First-principles data

MnSn2I6 (space group P-31m) by r2SCAN+U+rVV10 -> shear modulus 7.7 GPa, Young's modulus 19.9 GPa, Poisson ratio 0.29, density 5.01 g/cm³, hydrostatic bulk modulus 15.0 GPa, universal anisotropy index 1.5
hexagonal CaNi6Si4 (space group No. 187) by r2SCAN -> shear modulus 72.3 GPa, Young's modulus 190 GPa, Poisson ratio 0.32, density 6.11 g/cm³, hydrostatic bulk modulus 172 GPa, universal anisotropy index 0.08
HfZr2In (space group P4/mmm) by r2SCAN -> shear modulus 58.4 GPa, Young's modulus 147 GPa, Poisson ratio 0.26, density 8.97 g/cm³, hydrostatic bulk modulus 103 GPa, universal anisotropy index 0.72
ScNiRh4Ga2 (space group P4/mmm) by r2SCAN -> shear modulus 86.1 GPa, Young's modulus 226 GPa, Poisson ratio 0.31, density 9.81 g/cm³, hydrostatic bulk modulus 199 GPa, universal anisotropy index 0.11